DFT results

compound  case  method  remark  result
benzene adsorbed on β-Si3N4(0001) with 6.0 F and 6.0 NH per nm²  coverage 0.67 per nm², intact  HSE06-D3//r2SCAN+rVV10  not checked against measurements  E_ads (negative for stable adsorption) -0.47 eV
H2O adsorbed on α-cristobalite SiO2(101) with 4.9 Si-H per nm²  coverage 0.61 per nm², intact  RPA+rSE@PBEsol//r2SCAN+rVV10  not checked against measurements  E_ads (negative for stable adsorption) -0.26 eV
HfCp2Me2 adsorbed on hydroxylated monoclinic HfO2(-111), with 2.3 terminal OH and 2.3 bridging OH per nm²  coverage 0.76 per nm², intact  RPBE-D3//r2SCAN+rVV10  not checked against measurements  E_ads (negative for stable adsorption) -1.03 eV
RuO4/Si(100)-(2×1) with OH and H on opposite ends of each dimer and every OH on the same side of the row  coverage 0.85 per nm², intact  RPBE-D3//r2SCAN+rVV10  not checked against measurements; the gap nearly closes, so it's sensitive to the cell and method; at best metastable, as a reacted form is lower in r2SCAN+rVV10; a bond of the surface opens  E_ads (negative for stable adsorption) -2.17 eV
CH3C(CH3)O on Ru(0001)  -  rev-vdW-DF2  this method missed its lab check  adsorption energy (negative values indicate binding) -1.09 eV; formation energy referenced to gas-phase CH4, H2O and H2 1.78 eV
Si3H8 adsorbed on C49 TiSi2(021) with Si termination (a < c < b setting)  -  RPBE//rev-vdW-DF2  the same calculation in rev-vdW-DF2 missed its lab check; an adsorbate has partly split  adsorption energy (negative values indicate binding) 0.27 eV; formation energy w.r.t. SiH4(g) + H2(g) 0.47 eV
TiBr4 on amorphous Al2O3 with 7.2 OH/nm²  coverage 0.90 per nm², intact  HSE06-D3//r2SCAN+rVV10  not checked against measurements; partly dissociated, with a bond stretched by over 18%; one small patch, and a learned potential made the glass; the surface is metastable, as it has a lower form; a bond of the surface opens  E_ads (negative for stable adsorption) -1.99 eV
AlEt2Cl adsorbed on bare Cu(111)  coverage 1.14 per nm², intact  vdW-DF2  the same calculation in r2SCAN+rVV10 missed its lab check; counts from the monomer, though the vapour can be largely dimers  E_ads (negative for stable adsorption) -0.65 eV
hexafluorobutadiene adsorbed on bare Ir(111)  coverage 0.98 per nm², intact  rev-vdW-DF2  the same calculation in r2SCAN+rVV10 missed its lab check  E_ads (negative for stable adsorption) -2.97 eV
RuO4 adsorbed on Si0.5Ge0.5(100)-(2×1), with one Cl on each dimer atom  coverage 0.82 per nm², intact  ωB97M-V//r2SCAN+rVV10  not checked against measurements; one random arrangement of the alloy; at best metastable, as a reacted form is lower in r2SCAN+rVV10; a bond of the surface opens  E_ads (negative for stable adsorption) -3.43 eV
SiCl4 adsorbed on bare amorphous InGaZnO4  coverage 0.86 per nm², intact  rev-vdW-DF2//r2SCAN+rVV10  not checked against measurements; one small patch, and a learned potential made the glass; at best metastable, as a reacted form is lower in r2SCAN+rVV10  E_ads (negative for stable adsorption) -1.00 eV
SiH3(NiPr2) on the hydroxylated (001) facet of anatase-phase TiO2 carrying 4.7 terminal OH groups per nm²  coverage 0.78 per nm², intact  RPBE-D3//r2SCAN+rVV10  not checked against measurements; the real surface's reconstruction is left out  E_ads (negative for stable adsorption) -0.92 eV
HfCp(NMe2)3 adsorbed on fluorinated β-Ga2O3(010), with 2.9 terminal F and 8.7 bridging F per nm²  coverage 0.73 per nm², intact  rev-vdW-DF2//r2SCAN+rVV10  not checked against measurements; the surface is metastable, as it has a lower form  E_ads (negative for stable adsorption) -2.75 eV